formula  case  functional  remark  change in E_ads with respect to the pristine surface (positive = less strongly bound) [eV]
Ir(EtCp)(chd) adsorbed on Ir(111) precovered with 7.4 O per nm²  1.61 nm² cell, chd: 1,3-cyclohexadiene  r²SCAN+rVV10//rev-vdW-DF2  the same calculation in rev-vdW-DF2 missed its lab check on clean surfaces; includes a transfer of charge that depends on the cell, and is probably overstated; an adsorbed state may be short-lived; it binds differently on the clean surface  0.31